[r2SCAN] VTi5C3 (C2/m, No. 12): formation energy = -0.70 eV/atom
[r²SCAN+rVV10] MgGa2SnN4 (Pmn21): formation energy = -0.62 eV/atom
[r2SCAN] ordered Hf0.5Zr0.5N (P4/mmm, No. 123): formation energy = -1.91 eV/atom
[r2SCAN] Ba3KN (P63/mmc, No. 194): formation energy = -0.33 eV/atom
[r2SCAN] ScF3 (Pm-3m): formation energy = -4.26 eV/atom [lab value: formation enthalpy -389.4 kcal/mol, or -4.222 eV/atom (298 K)]
[r²SCAN+rVV10] Lu3BC3 (Cmcm, No. 63): formation energy = -0.67 eV/atom
[r2SCAN] Cu4Y3Si4 (Immm, No. 71): formation energy = -0.68 eV/atom
[r2SCAN] Sc6SiS4 (Cmcm): formation energy = -1.72 eV/atom
[r2SCAN] Co3MnGe2 (P-3m1, No. 164): formation energy = -0.16 eV/atom
[r2SCAN] GaNi16La2 (R3m, No. 160): formation energy = -0.17 eV/atom
[r2SCAN] GdIr2Si2 (P4/nmm): formation energy = -1.12 eV/atom
[r2SCAN] V2C (Pbcn, No. 60): formation energy = -0.56 eV/atom [lab value: V2C (phase not stated): formation enthalpy -147.4 kJ/mol]